Calculations on Mg6Se4TeS [Cm] with SevenNet-0 (machine-learned potential) yield a polycrystalline shear modulus in the Voigt-Reuss-Hill approximation of 17.17 GPa, an E_VRH of 45.62 GPa, a max. Γ phonon freq. (computed cell) of 311.0 cm-1, an enthalpy of mixing ΔH_mix from the P3m1 end members Mg3Se2Te and Mg3Se2S of 1.522 meV/atom, a VRH Poisson's ratio of 0.329 and an isotropic aggregate V_P of 4.626 km/s.